Simulation summary

crystal & space group & method & remark & mixing energy relative to Zn$_3$SiO$_5$ and Mg$_3$SiO$_5$ in the P4/nmm structure [meV per atom] \\
\hline
tetragonal MgZn$_2$SiO$_5$ & P4/nmm & DFT-PBE & doubtful: the cell and its end members may not have kept one structure & 5.560 \\